Simulation summary

reaction SiH4* → SiH3* + H* on Si-terminated tetragonal MoSi2(112) precovered with 4.0 N(CH3)2 per nm², lateral cell area: 1.24 nm²; harmonic transition-state theory on r²SCAN+rVV10//rev-vdW-DF2 (remark: the same calculation in rev-vdW-DF2 missed its lab check on clean surfaces' barriers; an adsorbed state may be short-lived; the saddle has no imaginary mode on a rigid slab); log10 of the backward rate constant in s⁻¹ (300 °C, per site at unit coverages): 1.0
reaction MoO2I2* + Al* → MoO2I* + AlI* on the Mo(110) surface; harmonic transition-state theory on r²SCAN+rVV10//rev-vdW-DF2 (remark: the same calculation in rev-vdW-DF2 missed its lab check on barriers; a bond is so stretched that an adsorbate may be little more than its pieces); log10 of the backward rate constant in s⁻¹ (300 °C, per site at unit coverages): 7.1